DFT results

With PBEsol, we obtain for CaLaMg4Cu4 (P-1, No. 2) (constrained to the CaScMg4Cu4 lattice) a near-Fermi-level density of states (DOS, window half-width ≈ 0.2 eV) of 0.492 states/eV per atom.